Calculated properties

crystal  symmetry  case  functional  result
Ca2TiS4  No. 55  carriers: electrons  HSE06  smallest principal electron effective mass (HSE06) 0.37 m_0; HSE06 conduction-band effective mass in the heavy-mass direction 14.61 m_0; assured HSE06 electron DOS effective mass 1.94 m_0; electron complexity factor (HSE06) 2.9; assured electron complexity factor (HSE06) 2.9; HSE06 minimum direct CB1–CB2 splitting near the CBM 0.00 eV
HgZn2SbI3  No. 25  carriers: both  HSE06  smallest principal electron effective mass (HSE06) 0.16 m_0; HSE06 conduction-band effective mass in the heavy-mass direction 0.30 m_0; m*_DOS,e (HSE06) 0.22 m_0; assured HSE06 electron DOS effective mass 0.22 m_0; electron complexity factor (HSE06) 1; assured electron complexity factor (HSE06) 1